First-principles data

Formula & Space group & System & Functional & Remark & Result & lab value \\
\hline
Bi1 Br6 Cd1 Rb1 & P312, trigonal & - & r²SCAN & doubtful: two programs disagree under PBEsol & hole mass (harmonic mean over directions) 7.319 m_e & - \\
AcCd2BiO6 & R3 & -3.6% biaxial strain in the (0001) plane, other dimensions held & GGA-PBEsol & doubtful & hole mass (harmonic mean over directions) 2.528 m_e & - \\
Cd1 Mg1 S2 & P3m1, trigonal & (10-10) in-plane biaxial strain of +2%, no out-of-plane cell relaxation & GGA-PBEsol & - & hole mass (harmonic mean over directions) 0.500 m_e; energy relative to the unstrained cell 7.202 meV/atom; mean in-plane stress, positive in tension 2.413 GPa & - \\
Hg2 S6 Se1 Te1 Zn6 & Imm2, orthorhombic & (001) plane strained biaxially by +0.8% & GGA-PBEsol & - & hole mass (harmonic mean over directions) 0.225 m_e; energy relative to the unstrained cell 0.548 meV/atom; mean in-plane stress, positive in tension 0.562 GPa & - \\
Cd1 Ga1 In1 O4 & R3m, rhombohedral & - & DFT-LDA & - & hole mass (harmonic mean over directions) 0.888 m_e & - \\
Ge1 S2 & P4$_{2}$/nmc, tetragonal & at 1 gigapascals & PBEsol+D3(BJ) & doubtful: it relaxed to a cell whose proportions differ from the given one's by over 8% & hole mass (harmonic mean over directions) 1.153 m_e & - \\
C$_{2}$H$_{6}$Br$_{5}$SeTa & Cmc2$_{1}$, orthorhombic & - & rVV10 & - & hole mass (harmonic mean over directions) 2.045 m_e & - \\
Cl1 I2 Li3 & Imm2, orthorhombic & - & GGA-PBEsol & - & hole mass (harmonic mean over directions) 1.069 m_e; shear modulus (Hill average) 5.62 GPa; Young's modulus (Hill average) 15.33 GPa; Poisson's ratio (Hill average) 0.364; longitudinal speed of sound in a polycrystal 2.916 km/s & - \\
As2 O3 & P2$_{1}$/m, monoclinic & - & rev-vdW-DF2 & doubtful & hole mass (harmonic mean over directions) 2.763 m_e & - \\
TlFeF6 & R-3 & - & r²SCAN & doubtful & hole mass (harmonic mean over directions) 1.856 m_e & - \\
Cu1 Lu1 S1 Se1 & C2/m, monoclinic & - & r²SCAN & - & hole mass (harmonic mean over directions) 0.401 m_e & - \\
Li1 Lu1 S2 & R-3m, rhombohedral & (0001) plane strained biaxially by -1.5% & GGA-PBEsol & - & hole mass (harmonic mean over directions) 0.573 m_e; energy relative to the unstrained cell 3.958 meV/atom; mean in-plane stress, positive in tension -2.310 GPa & - \\
Bi1 F6 Tl1 & R-3, rhombohedral & - & AM05 & - & hole mass (harmonic mean over directions) 1.415 m_e; shear modulus (Hill average) 10.99 GPa; Young's modulus (Hill average) 27.72 GPa; elastic constant C11 27.98 GPa; elastic constant C12 7.23 GPa & - \\
27H-SiC & - & (0001) plane strained biaxially by +1% & GGA-PBEsol & - & hole mass (harmonic mean over directions) 0.621 m_e; energy relative to the unstrained cell 3.764 meV/atom; mean in-plane stress, positive in tension 5.726 GPa & unstrained SiC (4H, P63mc): hole mass 1 m_e (300 K) \\
Ge1 Hf1 O4 & P2$_{1}$/c, monoclinic & - & SCAN & - & hole mass (harmonic mean over directions) 1.836 m_e & - \\
As5 In6 P1 & R3, rhombohedral & - & r²SCAN & doubtful: the gap is so narrow that the bands may be inverted & hole mass (harmonic mean over directions) 0.065 m_e & - \\
O6 Sc2 Sr3 & I4/mmm, tetragonal & - & r2SCAN+rVV10 & - & hole mass (harmonic mean over directions) 1.300 m_e & - \\
NaHTe & P4/nmm & - & rev-vdW-DF2 & - & hole mass (harmonic mean over directions) 0.842 m_e; median energy of the optical transitions 5.199 eV & - \\
scheelite ZrGeO$_{4}$ & - & (001) in-plane biaxial strain of -1.5%, no out-of-plane cell relaxation & GGA-PBEsol & doubtful & hole mass (harmonic mean over directions) 1.414 m_e & - \\
BaLaNSe & Pca21 & - & r²SCAN & - & hole mass (harmonic mean over directions) 1.568 m_e & - \\
CdS & I-4m2 & on the lattice of MnS & SCAN & - & hole mass (harmonic mean over directions) 0.365 m_e & unstrained CdS (wurtzite, zincblende): hole mass 0.8 m_e (300 K) \\
La3 Mg2 O8 Y1 & Amm2, orthorhombic & - & MGGAC & doubtful & hole mass (harmonic mean over directions) 1.724 m_e & - \\
Al4 S1 Se4 Te1 & Pmm2, orthorhombic & (100) in-plane biaxial strain of +3%, no out-of-plane cell relaxation & mBJ & - & hole mass (harmonic mean over directions) 2.101 m_e & - \\
C$_{4}$H$_{3}$BrN$_{2}$ & P2$_{1}$/c, monoclinic & at 2 gigapascals & DFT-LDA & - & hole mass (harmonic mean over directions) 1.402 m_e & - \\
O4 Si1 Zn2 & I4/mmm, tetragonal & - & r²SCAN & doubtful & hole mass (harmonic mean over directions) 1.595 m_e & - \\
Ag2AlGaO4 & P2/m & - & optB86b-vdW & doubtful & hole mass (harmonic mean over directions) 0.773 m_e & - \\
I1 Mg1 O6 Tl1 & P312, trigonal & - & TASK & doubtful & hole mass (harmonic mean over directions) 3.713 m_e & - \\
anticotunnite Li$_{2}$O & - & - & LAK & doubtful & hole mass (harmonic mean over directions) 1.619 m_e & - \\
Kr & Fm-3m & - & DFT-LDA & doubtful & hole mass (harmonic mean over directions) 2.691 m_e & - \\
KNbO3 & P4mm & +2% biaxial strain in the (110) plane, other dimensions held & HSE & doubtful & hole mass (harmonic mean over directions) 1.462 m_e & - \\
Br8 C10 N2 & P2$_{1}$/c, monoclinic & at 3 gigapascals & HSE06+D3(BJ) & doubtful & hole mass (harmonic mean over directions) 1.987 m_e & - \\
Ga7 In1 S1 Se7 & P3m1, trigonal & at 6 gigapascals & rev-vdW-DF2 & - & hole mass (harmonic mean over directions) 0.209 m_e & - \\